Computed values

compound	symmetry	case	functional	remark	enthalpy relative to the R-3m structure [meV/atom]
gamma′-TaCo3	-	at 5 GPa	EAM (force field)	-	5.21
wurtzite GaSb	P63mc	at 2 GPa	SCAN	doubtful: it includes the strain energy of another functional's geometry	-348.5